At the r²SCAN+rVV10 level, Si_{Se} (site 2 of 2) in 3R-InSe (1 out of 14) shows a lattice parameter along the a axis of 4.064 Å, a lattice constant c of 24.73 Å, an average distance from the dopant site to its 3 nearest neighbors of 2.545 Å and an atomic volume change ΔΩ/Ω_0 of -0.056 %. At the r2SCAN level, La2Rh4ZnGe3 (space group #21) shows a lattice parameter along the a axis of 6.007 Å, a b-axis length of 6.009 Å and a lattice constant c of 10.26 Å.